Computed values

crystal & symmetry & method & calculated excess of the least direct gap over the band gap, by the optimally tuned hybrid [eV] \\
\hline
LuAsO$_4$ (lutetium arsenate) & I4$_1$/a & an optimally tuned hybrid (PBE-based, with a spin-orbit correction) & 0.00 \\